Computed values

[r2SCAN+rVV10] Y4P3S (I4/mmm, #139): smallest principal value of ħω_p = 3.80 eV, intermediate-to-maximum principal plasma frequency ratio = 1, solar absorptance of a flat surface = 61 %, visible light transmission (VLT) at 10 nm film thickness = 53 %, localised surface plasmon Q factor (−ε1/ε2) for 1550 nm light = 4.06, power reflection coefficient at 1550 nm = 90 %